Computed values

formula & symmetry & method & remark & lowest optical phonon at the zone centre (negative if imaginary) [cm⁻¹] \\
\hline
La2Pd6B (lanthanum palladium boride) & R-3m & PBEsol & - & 69.45 \\
LaYBi2 & R-3m & PBEsol & - & 84.68 \\
CdZn2S2Te & P3m1 & Stillinger-Weber (force field) & - & 66.64 \\
SrGaBi intermetallic & Pnma & MACE-MPA-0 (machine-learned potential) & - & 28.08 \\
SrNi2ZnF8 (strontium nickel zinc fluoride) & Cmmm & PET-OMat-S (machine-learned potential) & - & 23.64 \\
Fe3SnGe (iron tin germanide) & R-3m & PET-OMat-S (machine-learned potential) & - & 90.26 \\
CoGa2 & I4/mmm & PBEsol & - & 110.5 \\
RbAgI2 (rubidium silver iodide) & I-4m2 & PBEsol & - & 36.40 \\
Rh8Co & I4/mmm & MACE-MPA-0 (machine-learned potential) & not the ground state & 129.0 \\
HfTiCoIn & P4mm & PBEsol & - & 70.77 \\
Hf4GaAsN2 & P-6m2 & PET-OMAD-S (machine-learned potential) & - & 68.37 \\
Rh4Ni & R-3m & PBEsol & - & 82.79 \\
ScCoPdAl intermetallic & F-43m & SevenNet-l3i5 (machine-learned potential) & - & 105.9 \\
Pd4Si (palladium silicide) & P4/nbm & PET-OMAD-S (machine-learned potential) & - & 73.07 \\
BaPt2Al2 intermetallic & I4/mmm & SevenNet-l3i5 (machine-learned potential) & - & 72.05 \\
Cd3Hg2STe4 & P1 & Stillinger-Weber (force field) & - & 38.83 \\